DFT results

r²SCAN gives monoclinic TaTiMgN₃ (#12) a total magnetic moment per atom of 0.0 Bohr magnetons per atom.
r2SCANh predicts that rhombohedral Re₃AlO₁₂ (#161) has a total magnetic moment per atom of 0.0 Bohr magnetons per atom.
r²SCAN predicts that trigonal PdO₂ (#164) has a total magnetic moment per atom of 0.0 Bohr magnetons per atom.
r2SCAN+rVV10 predicts that orthorhombic RhPS (#29) has a total magnetic moment per atom of 0.0 Bohr magnetons per atom.
GGA-PBEsol gives tetragonal PdNiLiSb (#129) a total magnetic moment per atom of 0.0 Bohr magnetons per atom.
r²SCAN predicts that orthorhombic TbGeO₃F (#36) (remark: 4f moments left out) has a total magnetic moment per atom of 0.0 Bohr magnetons per atom.
r²SCAN gives rhombohedral TiCaO₃ (#161) a total magnetic moment per atom of 0.0 Bohr magnetons per atom.
rev-vdW-DF2 gives orthorhombic GaSbSeS₂ (#36) a total magnetic moment per atom of 0.0 Bohr magnetons per atom.
r²SCAN gives orthorhombic HfPbO₃ (#55) a total magnetic moment per atom of 0.0 Bohr magnetons per atom.
HSEsol gives tetragonal ordered Cd₀.₅Zn₀.₅P₂ (#76) a total magnetic moment per atom of 0.0 Bohr magnetons per atom.
r²SCAN gives Fe3Ni (Fm-3m) a total magnetic moment per atom of 2.4 Bohr magnetons per atom.
r²SCAN predicts that monoclinic MgAgLaTeO₆ (#4) has a total magnetic moment per atom of 0.0 Bohr magnetons per atom.
r2SCAN+rVV10 gives monoclinic AlSb (#8) a total magnetic moment per atom of 0.0 Bohr magnetons per atom.
r2SCAN+rVV10 gives triclinic Sn₅AlNa (#1) a total magnetic moment per atom of 0.0 Bohr magnetons per atom.
r²SCAN gives rhombohedral Al₆Sr₆LiSbO₁₈ (#148) a total magnetic moment per atom of 0.0 Bohr magnetons per atom.
r²SCAN predicts that V3GeC (Cmcm) has a total magnetic moment per atom of 0.0 Bohr magnetons per atom.
r2SCAN+rVV10 predicts that monoclinic CAsOF₇ (#8) has a total magnetic moment per atom of 0.0 Bohr magnetons per atom.
r²SCAN predicts that cubic Si₁₉C₄ (#217) has a total magnetic moment per atom of 0.0 Bohr magnetons per atom.
r²SCAN predicts that Ag2CrIO6 (R3) has a total magnetic moment per atom of 0.0 Bohr magnetons per atom.
r²SCAN predicts that trigonal CuBaKRb (#164) has a total magnetic moment per atom of 0.0 Bohr magnetons per atom.
r²SCAN gives CsBa7Ta4Nb4O24 (P4mm) a total magnetic moment per atom of 0.0 Bohr magnetons per atom.
r²SCAN gives tetragonal ZrScCN (#123) a total magnetic moment per atom of 0.0 Bohr magnetons per atom.
r2SCAN+rVV10 predicts that ScMo2S4Cl3 (P312) has a total magnetic moment per atom of 0.0 Bohr magnetons per atom.
r2SCAN+rVV10 predicts that orthorhombic Y₂Sr₉O₁₂ (#65) has a total magnetic moment per atom of 0.0 Bohr magnetons per atom.